Calculated properties

According to PBEsol, the Ag_3 cluster supported on bare rutile TiO2(110) (unreacted on the surface) (remark: the same calculation in r2SCAN+rVV10 missed its lab check; depends on the slab's thickness) has an energy of the heaped or upright form less the flat-lying form of -0.23 eV.